Calculated properties

Formula	System	Method	Remark	Si–As stretching force constant for the 4 nearest As neighbors [eV/Å²]
zinc-blende InAs	Si_In center, charge +1	GGA-PBEsol	the host's gap nearly or wholly closes in this functional	5.1